{"compound": "tin carbide Sn3C", "space_group": "#160", "method": "optB86b-vdW", "remark": "doubtful: it includes the strain energy of another functional's geometry", "formation enthalpy [eV/atom]": 0.49}
{"compound": "GaAlAsSb", "space_group": "#25", "method": "PBEsol+D3(BJ)", "remark": "doubtful: it includes the strain energy of another functional's geometry", "formation enthalpy [eV/atom]": -0.13}
{"compound": "BaSc2TiO6", "space_group": "R32", "method": "DFT-r2SCAN", "formation enthalpy [eV/atom]": -3.35}
{"compound": "Al4PBi2Sb", "space_group": "#156", "method": "DFT-PBE", "formation enthalpy [eV/atom]": -0.07}
{"compound": "Ti2P2As3Br3", "space_group": "#8", "method": "DFT (LDA)", "formation enthalpy [eV/atom]": -0.58}
{"compound": "bismuth sulfide BiS3", "space_group": "#160", "method": "DFT-PBEsol", "formation enthalpy [eV/atom]": 0.15}
{"compound": "lead germanide PbGe3", "space_group": "#160", "method": "DFT-PBE", "formation enthalpy [eV/atom]": 0.17}
{"compound": "GeBi3SbSe7", "space_group": "#156", "method": "rSCAN", "remark": "doubtful: it includes the strain energy of another functional's geometry", "formation enthalpy [eV/atom]": -0.33}
{"compound": "MnCo2Pt3Ni2", "space_group": "P4mm", "method": "RPBE", "remark": "doubtful", "formation enthalpy [eV/atom]": -0.07}
{"compound": "barium bismuth tantalum oxide Ba2BiTaO6", "space_group": "#25", "method": "r2SCAN+rVV10", "remark": "doubtful: it includes the strain energy of another functional's geometry", "formation enthalpy [eV/atom]": -2.73}
{"compound": "strontium zirconium niobium oxide Sr2ZrNbO6", "space_group": "#123", "method": "DFT-PBEsol", "remark": "doubtful: it includes the strain energy of another functional's geometry", "formation enthalpy [eV/atom]": -3.22}
{"compound": "lead tin titanium oxide Pb2SnTiO6", "space_group": "#123", "method": "DFT-PBEsol", "formation enthalpy [eV/atom]": -1.93}
{"compound": "SrC2N2Te2", "space_group": "#15", "method": "DFT-PBEsol", "formation enthalpy [eV/atom]": -0.08}
{"compound": "W2PtNi", "space_group": "Pmmm", "method": "revTPSS", "remark": "doubtful: it includes the strain energy of another functional's geometry", "formation enthalpy [eV/atom]": -0.04}
{"compound": "Li5MoNAs2", "space_group": "#123", "method": "MACE-MPA-0 (machine-learned potential)", "formation enthalpy [eV/atom]": -0.46}
{"compound": "RhH3", "space_group": "R-3c", "method": "SevenNet-l3i5 (machine-learned potential)", "remark": "doubtful: it relaxed to a cell whose proportions differ from the given one's by over 8%", "formation enthalpy [eV/atom]": 0.13}